wurtzite AlN, germanium in an interstitial position (Ge(i)), ground-state configuration along the migration path by DFT (PBEsol) (remark: a rival form or path lies close; not checked against measurements) → lowest principal elastic dipole moment at charge 0 (positive sign: defect expands the lattice) 24.5 eV, middle principal value of the elastic dipole tensor P_ij at q = 0 (positive = expands the crystal) 28.1 eV, largest principal value of the elastic dipole tensor in charge state 0 (positive for lattice expansion) 33.3 eV
InGaZnO4 (P2/m), Sn on In's site next to a vacancy of Ga, with its cations ordered, in its lowest form at each charge by DD-r2SCAN (remark: not checked against measurements) → lowest of the three principal elastic dipole components, charge -2, Fermi level pinned to the VBM (positive = lattice dilation) -2.3 eV, middle of the three eigenvalues of the elastic dipole P, charge state q = -2, Fermi level pinned at the VBM, P > 0 for expansion 4.6 eV, most positive principal value of the elastic dipole tensor for charge state -2, Fermi level pinned at the VBM (positive for an expansive defect) 9.6 eV
HfO2 (Pca21), Sr on Hf's site, in its lowest form at each charge by DFT (r2SCAN) (remark: not checked against measurements) → lowest principal elastic dipole moment at charge 0 (positive sign: defect expands the lattice) 16.2 eV, middle principal value of the elastic dipole tensor P_ij at q = 0 (positive = expands the crystal) 18.6 eV, largest principal value of the elastic dipole tensor in charge state 0 (positive for lattice expansion) 25.8 eV
CuAu-type InGaAs2, gallium vacancy (V(Ga)), alloy with ordered site occupancies, energetically preferred defect structure taken separately for each charge by DD-r2SCAN (remark: the spin is unsure; not checked against measurements) → lowest of the three principal elastic dipole components, charge -1, Fermi level pinned to the VBM (positive = lattice dilation) -5.6 eV, middle of the three eigenvalues of the elastic dipole P, charge state q = -1, Fermi level pinned at the VBM, P > 0 for expansion -5.2 eV, most positive principal value of the elastic dipole tensor for charge state -1, Fermi level pinned at the VBM (positive for an expansive defect) -2.1 eV
theta-Al2O3 (C2/m), Cl on O's site next to a vacancy of O, in the lowest form on its migration path by DFT (PBEsol) (remark: not checked against measurements) → lowest of the three principal elastic dipole components, charge +3, Fermi level pinned to the VBM (positive = lattice dilation) 4.8 eV, middle of the three eigenvalues of the elastic dipole P, charge state q = +3, Fermi level pinned at the VBM, P > 0 for expansion 11.4 eV, most positive principal value of the elastic dipole tensor for charge state +3, Fermi level pinned at the VBM (positive for an expansive defect) 27.9 eV
monoclinic ZrO2 (P21/c), vacancy of O next to a vacancy of O, in its lowest form at each charge by DFT (r2SCAN) (remark: the supercell may bias an open shell's anisotropy; not checked against measurements) → lowest of the three principal elastic dipole components, charge +1, Fermi level pinned to the VBM (positive = lattice dilation) -4.6 eV, middle of the three eigenvalues of the elastic dipole P, charge state q = +1, Fermi level pinned at the VBM, P > 0 for expansion -3.5 eV, most positive principal value of the elastic dipole tensor for charge state +1, Fermi level pinned at the VBM (positive for an expansive defect) 0.2 eV
monoclinic Ga2O3, hydrogen–oxygen defect pair (H(i)–O(i)), most stable geometry for each charge state by DD-r2SCAN (remark: not checked against measurements) → lowest of the three principal elastic dipole components, charge +1, Fermi level pinned to the VBM (positive = lattice dilation) 8.3 eV, middle of the three eigenvalues of the elastic dipole P, charge state q = +1, Fermi level pinned at the VBM, P > 0 for expansion 11.8 eV, most positive principal value of the elastic dipole tensor for charge state +1, Fermi level pinned at the VBM (positive for an expansive defect) 20.0 eV
hafnon (HfSiO4), hafnium-site germanium (Ge(Hf)), most stable geometry for each charge state by hybrid DFT (HSE06) (remark: not checked against measurements) → lowest of the three principal elastic dipole components, charge -2, Fermi level pinned to the VBM (positive = lattice dilation) 16.1 eV, middle of the three eigenvalues of the elastic dipole P, charge state q = -2, Fermi level pinned at the VBM, P > 0 for expansion 16.1 eV, most positive principal value of the elastic dipole tensor for charge state -2, Fermi level pinned at the VBM (positive for an expansive defect) 19.6 eV
MnP-type NiSi, nickel-site palladium (Pd(Ni)) by RPBE (remark: not checked against measurements) → lowest principal elastic dipole moment (positive sign: defect expands the lattice) 5.7 eV, intermediate eigenvalue of the elastic dipole tensor (positive for lattice expansion) 5.9 eV, maximum eigenvalue of the elastic dipole tensor P_ij (positive = expansive) 6.6 eV
diamond cubic Si (Fd-3m), interstitial Mn, in the lowest form on its migration path by DFT (r2SCAN) (remark: this method missed its lab check) → lowest of the three principal elastic dipole components, charge +1, Fermi level pinned to the VBM (positive = lattice dilation) 3.0 eV, middle of the three eigenvalues of the elastic dipole P, charge state q = +1, Fermi level pinned at the VBM, P > 0 for expansion 3.6 eV, most positive principal value of the elastic dipole tensor for charge state +1, Fermi level pinned at the VBM (positive for an expansive defect) 3.6 eV
zinc-blende AlAs, hydrogen in an interstitial position (H(i)), most stable geometry for each charge state by DFT (r2SCAN) (remark: not checked against measurements) → lowest of the three principal elastic dipole components, charge +1, Fermi level pinned to the VBM (positive = lattice dilation) 3.9 eV, middle of the three eigenvalues of the elastic dipole P, charge state q = +1, Fermi level pinned at the VBM, P > 0 for expansion 3.9 eV, most positive principal value of the elastic dipole tensor for charge state +1, Fermi level pinned at the VBM (positive for an expansive defect) 7.2 eV
wurtzite GaN (P6_3mc, No. 186), gallium-site rhenium (Re(Ga)), most stable geometry for each charge state by HSEsol (remark: not checked against measurements) → lowest principal elastic dipole moment at charge 0 (positive sign: defect expands the lattice) 1.9 eV, middle principal value of the elastic dipole tensor P_ij at q = 0 (positive = expands the crystal) 6.7 eV, largest principal value of the elastic dipole tensor in charge state 0 (positive for lattice expansion) 6.7 eV
α-MoSi2 (I4/mmm), Ru on Mo's site by DFT (PBEsol) (remark: not checked against measurements) → lowest principal elastic dipole moment (positive sign: defect expands the lattice) -5.8 eV, intermediate eigenvalue of the elastic dipole tensor (positive for lattice expansion) -1.2 eV, maximum eigenvalue of the elastic dipole tensor P_ij (positive = expansive) -1.2 eV
4H-SiC, helium in an interstitial position (He(i)), ground-state configuration along the migration path by hybrid DFT (HSE06) (remark: a rival form or path lies close; not checked against measurements) → lowest principal elastic dipole moment at charge 0 (positive sign: defect expands the lattice) 3.5 eV, middle principal value of the elastic dipole tensor P_ij at q = 0 (positive = expands the crystal) 5.6 eV, largest principal value of the elastic dipole tensor in charge state 0 (positive for lattice expansion) 5.6 eV
α-quartz SiO2, gold in an interstitial position (Au(i)), most stable geometry for each charge state by DFT (r2SCAN) (remark: the supercell may bias an open shell's anisotropy; not checked against measurements) → lowest of the three principal elastic dipole components, charge +2, Fermi level pinned to the VBM (positive = lattice dilation) -0.3 eV, middle of the three eigenvalues of the elastic dipole P, charge state q = +2, Fermi level pinned at the VBM, P > 0 for expansion 1.5 eV, most positive principal value of the elastic dipole tensor for charge state +2, Fermi level pinned at the VBM (positive for an expansive defect) 6.1 eV
theta-TaN, tantalum-site beryllium (Be(Ta)) by DFT (PBEsol) (remark: not checked against measurements) → lowest principal elastic dipole moment (positive sign: defect expands the lattice) -7.1 eV, intermediate eigenvalue of the elastic dipole tensor (positive for lattice expansion) -7.1 eV, maximum eigenvalue of the elastic dipole tensor P_ij (positive = expansive) -5.8 eV
beta-Si3N4 (P63/m), B on Si's site, in its lowest form at each charge by hybrid DFT (HSE06) (remark: the supercell may bias an open shell's anisotropy; not checked against measurements) → lowest principal elastic dipole moment at charge 0 (positive sign: defect expands the lattice) -15.7 eV, middle principal value of the elastic dipole tensor P_ij at q = 0 (positive = expands the crystal) -8.8 eV, largest principal value of the elastic dipole tensor in charge state 0 (positive for lattice expansion) -7.3 eV
hcp Co, nickel on a lattice site (Ni(Co)) by RPBE (remark: this method missed its lab check) → lowest principal elastic dipole moment (positive sign: defect expands the lattice) -0.1 eV, intermediate eigenvalue of the elastic dipole tensor (positive for lattice expansion) 0.1 eV, maximum eigenvalue of the elastic dipole tensor P_ij (positive = expansive) 0.1 eV
L12 Al3Sc, aluminum-site tantalum (Ta(Al)) by DFT (r2SCAN) (remark: not checked against measurements) → lowest principal elastic dipole moment (positive sign: defect expands the lattice) 2.4 eV, intermediate eigenvalue of the elastic dipole tensor (positive for lattice expansion) 2.4 eV, maximum eigenvalue of the elastic dipole tensor P_ij (positive = expansive) 7.5 eV
B20 CoSi (P213), Ti on Co's site by DFT (PBEsol) (remark: not checked against measurements) → lowest principal elastic dipole moment (positive sign: defect expands the lattice) 12.1 eV, intermediate eigenvalue of the elastic dipole tensor (positive for lattice expansion) 12.1 eV, maximum eigenvalue of the elastic dipole tensor P_ij (positive = expansive) 18.1 eV
hafnium zirconium oxide (HfZrO4) (Pc, No. 7), hafnium-site copper (Cu(Hf)), alloy with ordered site occupancies, energetically preferred defect structure taken separately for each charge by DFT (r2SCAN) (remark: the supercell may bias an open shell's anisotropy; not checked against measurements) → lowest of the three principal elastic dipole components, charge -1, Fermi level pinned to the VBM (positive = lattice dilation) -4.4 eV, middle of the three eigenvalues of the elastic dipole P, charge state q = -1, Fermi level pinned at the VBM, P > 0 for expansion -2.6 eV, most positive principal value of the elastic dipole tensor for charge state -1, Fermi level pinned at the VBM (positive for an expansive defect) 3.2 eV
wurtzite ZnO (P6_3mc, No. 186), oxygen-site arsenic (As(O)), most stable geometry for each charge state by DFT (r2SCAN) (remark: not checked against measurements) → lowest of the three principal elastic dipole components, charge +1, Fermi level pinned to the VBM (positive = lattice dilation) 15.1 eV, middle of the three eigenvalues of the elastic dipole P, charge state q = +1, Fermi level pinned at the VBM, P > 0 for expansion 15.4 eV, most positive principal value of the elastic dipole tensor for charge state +1, Fermi level pinned at the VBM (positive for an expansive defect) 18.1 eV
rutile SnO2 (P42/mnm), Mg on Sn's site, in its lowest form at each charge by DD-r2SCAN (remark: not checked against measurements) → lowest of the three principal elastic dipole components, charge -2, Fermi level pinned to the VBM (positive = lattice dilation) 0.6 eV, middle of the three eigenvalues of the elastic dipole P, charge state q = -2, Fermi level pinned at the VBM, P > 0 for expansion 0.7 eV, most positive principal value of the elastic dipole tensor for charge state -2, Fermi level pinned at the VBM (positive for an expansive defect) 5.1 eV
cubic diamond (C), aluminum-vacancy complex (Al(C)–V(C)), most stable geometry for each charge state by DD-r2SCAN → lowest principal elastic dipole moment at charge 0 (positive sign: defect expands the lattice) -5.2 eV, middle principal value of the elastic dipole tensor P_ij at q = 0 (positive = expands the crystal) 20.2 eV, largest principal value of the elastic dipole tensor in charge state 0 (positive for lattice expansion) 28.3 eV